the (001) Ni2Pd3 surface (C2/c, #15) (8.6 Å thick layer) was studied in r2SCAN meta-GGA, where its N(E) within ~0.2 eV of EF equals 0.838 states/eV per atom, its spin polarization near the Fermi level equals -72.35 % and its largest local magnetic moment (spin contribution) equals 1.176 Bohr magnetons.